r2SCAN run on Ag3CuSb3Se8 [R-3m, #166] finished: unsigned on-site spin magnetic moment (Cu, w/ SOC) = 0.38 μ_B, spin contribution to the total magnetic moment with SOC = 1.17 μB per formula unit
r2SCAN run on AcMnOsGe2 [I-4m2] finished: unsigned on-site spin magnetic moment (Mn, w/ SOC) = 3.35 μ_B, unsigned on-site spin magnetic moment (Os, w/ SOC) = 0.16 μ_B, spin contribution to the total magnetic moment with SOC = 2.84 μB per formula unit
r2SCAN run on Hf5FeSn3 [P63/mcm, #193] finished: unsigned on-site spin magnetic moment (Fe, w/ SOC) = 2.22 μ_B, spin contribution to the total magnetic moment with SOC = 1.19 μB per formula unit
r2SCAN+U run on Ca2CoNpO6 [P21/c, #14] finished: unsigned on-site spin magnetic moment (Co, w/ SOC) = 2.58 μ_B, unsigned on-site spin magnetic moment (Np, w/ SOC) = 1.04 μ_B, spin contribution to the total magnetic moment with SOC = 3.95 μB per formula unit
r2SCAN+U+rVV10 run on NaW2O2Cl6 [Imm2, #44] finished: unsigned on-site spin magnetic moment (O, w/ SOC) = 0.13 μ_B, spin contribution to the total magnetic moment with SOC = 0.33 μB per formula unit
r2SCAN+U run on Bi2CoTiO6 [Pm, #6] finished: unsigned on-site spin magnetic moment (Co, w/ SOC) = 2.51 μ_B
r2SCAN run on CeNbO4I [C2/m, #12] finished: unsigned on-site spin magnetic moment (Ce, w/ SOC) = 0.40 μ_B, spin contribution to the total magnetic moment with SOC = 0.55 μB per formula unit
r2SCAN run on NbVSn4 [I4/mcm, #140] finished: unsigned on-site spin magnetic moment (Nb, w/ SOC) = 1.12 μ_B, unsigned on-site spin magnetic moment (V, w/ SOC) = 1.57 μ_B, spin contribution to the total magnetic moment with SOC = 0.06 μB per formula unit
r2SCAN run on NaCrHfS4 [P2/m, #10] finished: unsigned on-site spin magnetic moment (Cr, w/ SOC) = 2.77 μ_B
r2SCAN+U run on RaMnO2 [P3121] finished: unsigned on-site spin magnetic moment (Mn, w/ SOC) = 3.82 μ_B
r2SCAN run on Ta3Fe2Ru [P4/mmm, #123] finished: unsigned on-site spin magnetic moment (Ta, w/ SOC) = 0.17 μ_B, unsigned on-site spin magnetic moment (Fe, w/ SOC) = 1.79 μ_B, spin contribution to the total magnetic moment with SOC = 2.58 μB per formula unit
r2SCAN run on MnFePt6 [P4/mmm, #123] finished: unsigned on-site spin magnetic moment (Mn, w/ SOC) = 4.09 μ_B, unsigned on-site spin magnetic moment (Fe, w/ SOC) = 3.56 μ_B, unsigned on-site spin magnetic moment (Pt, w/ SOC) = 0.34 μ_B, spin contribution to the total magnetic moment with SOC = 9.45 μB per formula unit